Calculated properties

When Pt3Zn3Sn2 (Pmm2) (-0.8% uniaxial strain along [100]) is calculated with PBEsol, the a is 4.033 Å, the length of lattice vector b is 5.727 Å, the c-axis lattice parameter is 5.868 Å, the density ρ is 12.48 g/cc, the average nearest-neighbor distance is 2.640 Å and the shortest Sn–neighbor distance in the first coordination shell is 2.781 Å.